DFT results

β-MoGe<sub>2</sub> (space group #139), +4.5% shear strain between [001] and [100] by HSE12 => density of states within about 0.2 eV of the Fermi level 0.062 states/eV per atom, energy relative to the unstrained cell 17.36 meV/atom, shear stress 8.373 GPa
ordered ScSb<sub>0.2</sub>P<sub>0.8</sub> (space group #71) by LDA => density of states within about 0.2 eV of the Fermi level 0.173 states/eV per atom
nickel copper telluride (NiCuTe) (space group #216), -2% biaxial strain in the (001) plane by optB86b-vdW => density of states within about 0.2 eV of the Fermi level 0.520 states/eV per atom, mean Fermi velocity 5.744 10⁵ m/s, energy relative to the unstrained cell 3.815 meV/atom, mean in-plane stress, positive in tension -1.530 GPa
palladium copper antimonide (PdCuSb<sub>2</sub>) (space group #164) by LDA => density of states within about 0.2 eV of the Fermi level 0.413 states/eV per atom
vanadium silicide (VSi) (space group #198) by PBEsol+SOC => density of states within about 0.2 eV of the Fermi level 0.498 states/eV per atom
NiTi (space group P21/m), +2% uniaxial strain along [100], other dimensions held by HSE06 => density of states within about 0.2 eV of the Fermi level 0.310 states/eV per atom, mean Fermi velocity 3.889 10⁵ m/s, energy relative to the unstrained cell 4.094 meV/atom, uniaxial stress, positive in tension 4.631 GPa
MoNi2Ga (space group P4/mmm) by HSE06 => density of states within about 0.2 eV of the Fermi level 0.516 states/eV per atom, shear modulus (Hill average) 92.32 GPa, Young's modulus (Hill average) 242.5 GPa, elastic constant C11 348.3 GPa, elastic constant C12 139.9 GPa, elastic constant C13 175.8 GPa
ordered ScSi<sub>0.5</sub>Ge<sub>0.5</sub> (space group #38), +2.25% shear strain between [010] and [001] by OFR2 => density of states within about 0.2 eV of the Fermi level 0.495 states/eV per atom, mean Fermi velocity 4.459 10⁵ m/s, energy relative to the unstrained cell 1.807 meV/atom, shear stress 1.400 GPa
GdIrSi3 (space group I4mm) by HSE06 => density of states within about 0.2 eV of the Fermi level 0.218 states/eV per atom, spin polarisation near the Fermi level 1.90 %, largest spin moment on one atom 7.071 μB
AlBi3Ga3N (space group Pmm2, no. 25) by OFR2 => density of states within about 0.2 eV of the Fermi level 0.313 states/eV per atom
intermetallic AlIrZn<sub>2</sub> (space group #119) by r2SCAN-L => density of states within about 0.2 eV of the Fermi level 0.309 states/eV per atom, mean Fermi velocity 6.040 10⁵ m/s
intermetallic TaRu<sub>5</sub> (space group #189) by HSE06 => density of states within about 0.2 eV of the Fermi level 0.804 states/eV per atom